First-principles data

| Crystal | Case | Method | Result |
|---|---|---|---|
| Ge2 In1 S5 Sb1 | ultrathin sheet | HSE06@PBE | calculated minimum direct energy gap 1.182 eV |
| fcc Ag | -2% uniaxial strain along [001] | r2SCAN | electronic DOS in a window of about ±0.2 eV centered on the Fermi energy 0.262 states/eV per atom; average electron speed at the Fermi level 14.64 10⁵ m/s |